Cs2TlCa2F7 (I4/mmm); DFT-r2SCAN; shortest Ca–F distance 2.22 Å; shortest Cs–F distance 2.97 Å; shortest Tl–F distance 3.13 Å
Ni12IrPt3 intermetallic (P4/mmm, no. 123); DFT-r2SCAN; net magnetic moment μ 0.8 μ_B/atom
Ba2Zn5Sn3 intermetallic (Ibam, no. 72); DFT-r2SCAN; barium electric field gradient (Vzz) 3.86 ×10²¹ V/m²; barium electric field gradient (EFG) asymmetry parameter 0.06; Ba quadrupolar coupling magnitude 22.0 MHz; highest Ba NQR frequency 11.0 MHz
ZrTi2Ni4Sb4 (I-42m); DFT-r2SCAN; slope of Eg versus pressure 3.6 meV/GPa; computed ∂Eg/∂(ln V) -0.44 eV; computed derivative of the smallest direct gap with respect to ln V -0.60 eV; bulk modulus −V(∂P/∂V) 122 GPa
Ru5Rh4 intermetallic (I4/mmm, no. 139); DFT-r2SCAN; shortest Ru–Rh distance 2.64 Å; smallest ruthenium–ruthenium separation d_min 2.65 Å
Pt2RhSi (Fmmm); DFT-r2SCAN; ΔEf -0.5 eV per atom
LaMg2Sb2 (P-3m1); r2SCAN+rVV10; average Bader volume of La 25.7 Å³; average Bader volume of Mg 7.5 Å³; average Bader volume of Sb 51.6 Å³
hafnium molybdenum carbide (Hf2MoC3) (P-3m1, no. 164); DFT-r2SCAN (remark: metallic, and in good metals electrons carry most of the heat); Pugh's ductility index (B/G) 1.35; longitudinal sound velocity 6.93 km/s; transverse acoustic velocity 4.23 km/s; average sound speed v_avg 4.67 km/s; Debye characteristic temperature 613 K; κ_min 1.7 W/mK
Sc4AlGeN2 (P-6m2, no. 187); DFT-r2SCAN; intensity reflection coefficient at 450 nm 49 %; intensity reflection coefficient at 550 nm 47 %; intensity reflection coefficient at 633 nm 50 %; intensity reflection coefficient at 650 nm 52 %
CaMgInSn intermetallic (Pmmm, no. 47); DFT-r2SCAN; Mg quadrupolar coupling magnitude 0.998 MHz; highest Mg NQR frequency 0.294 MHz; indium electric field gradient (Vzz) -9.44 ×10²¹ V/m²; indium electric field gradient (EFG) asymmetry parameter 0.40; In quadrupolar coupling magnitude 176 MHz; highest In NQR frequency 29.0 MHz
Cs8H3Br4Cl (R-3m, no. 166); r2SCAN + SOC; spin-orbit-induced spin splitting in the valence band 0.00 meV; spin-splitting parameter α of the valence band 0.00 eV Å; conduction band spin-splitting energy 0.00 meV; coefficient α of the linear-in-k spin splitting in the conduction band 0.00 eV Å
CaSc2SiN4 (Cmcm, no. 63); DFT-r2SCAN; Pugh's ductility index (B/G) 1.49; longitudinal sound velocity 9.37 km/s; transverse acoustic velocity 5.58 km/s; average sound speed v_avg 6.18 km/s; Debye characteristic temperature 808 K; κ_min 2.2 W/mK